sodium hydrosulfide (#87), ε$_{biax}$ = -2.4% in the (001) plane / r²SCAN / low-frequency dielectric constant 9
Hf1 O4 Sn1 (#31) / PBEsol / low-frequency dielectric constant 23
Be1 Se1 Te4 Zn4 (#44), ε$_{biax}$ = +1% in the (100) plane / r²SCAN / low-frequency dielectric constant 10
tetragonal strontium hafnate (#140), ε$_{biax}$ = -1.5% in the (110) plane / PBEsol / low-frequency dielectric constant 44; vs experimental value: unstrained SrHfO3 (Pnma): static permittivity = 31 (ceramic, at 1 MHz)
15R-zinc sulfide (#160), +3.6% strain along [11$\bar{2}$0], no Poisson relaxation / r²SCAN / low-frequency dielectric constant 9; vs experimental value: unstrained ZnS (sphalerite, F-43m): static permittivity = 8.3 (mineral)
Cd1 Hg1 Mg2 S1 Se3 (#38) / PBEsol (remark: doubtful) / low-frequency dielectric constant 11
PbCl2-type calcium fluoride / r²SCAN / low-frequency dielectric constant 11; vs experimental value: CaF2 (Fm-3m): static permittivity = 6.85 (at audio frequency)
F6 Sn1 Sr1 (#149), +5.4% [11$\bar{2}$0]/[1$\bar{1}$00] shear strain / PBEsol / low-frequency dielectric constant 6
Ag1 Au1 Ba1 O4 Sr1 (#2) / PBEsol (remark: doubtful) / low-frequency dielectric constant 17
Be4CdS5 (I-4m2) / PBEsol / low-frequency dielectric constant 8
ordered Rb$_{0.75}$K$_{0.25}$H (#65) / r²SCAN / low-frequency dielectric constant 8
Fr1 Na1 Te1 (#129) / PBEsol / low-frequency dielectric constant 9
Al1 In1 S1 Te1 (#6), ε$_{biax}$ = -0.5% in the (001) plane / PBEsol / low-frequency dielectric constant 22
Be1 Ge2 Mg1 P4 (#82) / r²SCAN / low-frequency dielectric constant 11
Br4 Cs1 O1 V1 (#5) / PBEsol (remark: doubtful) / low-frequency dielectric constant 9
Cl4 K2 Se1 (#139) / PBEsol / low-frequency dielectric constant 7
Ag2 Cd1 Ga2 S8 Zn3 (#1) / r²SCAN / low-frequency dielectric constant 9
bismuth metasilicate (#36), ε$_{biax}$ = -1% in the (100) plane / PBEsol / low-frequency dielectric constant 31; vs experimental value: unstrained Bi2SiO5 (orthorhombic, Cmc21): static permittivity = 30
O2 S1 Sb2 (#15) / PBEsol (remark: doubtful) / low-frequency dielectric constant 134
Mg5 S2 Se2 Te2 Zn1 (#1) / PBEsol / low-frequency dielectric constant 8
Li5 Na1 Po2 Te1 (#44) / PBEsol / low-frequency dielectric constant 9
Cd2 Pb2 S3 Se1 (#5) / PBEsol / low-frequency dielectric constant 71
Hg1 O8 W2 Zn3 (#1), uniaxial strain ε = +1.2% along [001] / r²SCAN / low-frequency dielectric constant 19
Ba1 Ca1 O8 S2 (#148) / r²SCAN / low-frequency dielectric constant 8